a free-standing (101) film of 4 cation layers cut from anatase (I41/amd) TiO2, 2×1 cell, with 2 HCl taken up on each face per 39 Å² cell / LDA on r2SCAN+rVV10 geometries (remark: not checked against measurements; these methods wrongly put other TiO2 phases below rutile) / 0 K formation energy E_f relative to bulk rutile (P42/mnm) and HCl(g) -144.1 meV per cation / bulk energy of the corresponding polymorph with respect to rutile (P42/mnm) -35.8 meV per cation